crystal & space group & theory & formation energy [eV per atom] \\
\hline
trigonal MgLaNi2Bi2 & P-3m1 & DFT (LDA) & -0.41 \\
Cd2Pb3S3Se2 & Imm2 & DFT-r2SCAN & -0.55 \\
orthorhombic Ba3SiO & Imma & optPBE-vdW & -1.38 \\
tetragonal Sc2RuIr & P4/mmm & DFT-PBEsol & -0.77 \\